Computed values

K0.5Na0.5TaO3/LaGa0.5Sc0.5O3 on K0.5Na0.5TaO3(001)
functional: a dielectric-dependent hybrid + spin-orbit coupling
remark: this method failed a lab check: barrier for electrons
barrier height for electrons going from K0.5Na0.5TaO3 to LaGa0.5Sc0.5O3: 2.889 eV

In0.25Al0.75P/Al0.3125Ga0.6875P interface, strained to Al0.9375Ga0.0625P (001)
functional: HSE06 + spin-orbit coupling
barrier height for electrons going from In0.25Al0.75P to Al0.3125Ga0.6875P: 0.290 eV
barrier height for holes going from In0.25Al0.75P to Al0.3125Ga0.6875P: -0.156 eV
theoretical band gap Eg of In0.25Al0.75P: 2.063 eV
theoretical band gap Eg of Al0.3125Ga0.6875P: 2.197 eV